DFT results

At the r2SCAN level, Ba3Pb5S8 (space group R3m) shows a magnetic moment per atom of 0.0 μB/atom. According to r²SCAN+rVV10, WOSBr₆ (space group C2) has a magnetic moment per atom of 0.0 μB/atom.